Task: estimate the r2SCAN+rVV10 with HSE06 band edges result for Co replacing Au in rhombohedral K3Au3Sb2 (R-3m) (under the most favorable growth conditions for the defect).
Answer: formation energy with Fermi level in mid gap 0.90 eV

Task: estimate the r2SCAN+U result for the monoclinic Fe(TeO3)F(001) surface (P21/c) (terminated by F over FeO).
Answer: filled surface states above valence top 0.11 eV and tensile surface stress averaged over directions -0.4 N/m

Task: estimate the r2SCAN result for a neutral Ni monovacancy in cubic Dy3Ni6Al2 (Im-3m) (Ni-rich regime).
Answer: unrelaxed formation energy 1.94 eV and change of net moment without 4f moments 0.0 μB

Q: What does r2SCAN give for the tetragonal SrAu3Ge(001) surface (P4/nmm) (terminated by Ge over 4 Au)?
A: The work function is 4.67 eV.